{"formula": "B6P5N", "sg": "P-62m, no. 189", "xc": "RPA@r²SCAN", "remark": "doubtful: the cell and its end members may not have kept one structure", "energy relative to the composition-weighted average of BN and BP in their P63/mmc forms [meV per atom]": 174.1}
{"formula": "B3P2N", "sg": "Cmcm, no. 63", "xc": "r²SCAN+rVV10", "remark": "doubtful: the cell and its end members may not have kept one structure", "energy relative to the composition-weighted average of BN and BP in their P63/mmc forms [meV per atom]": 151.4}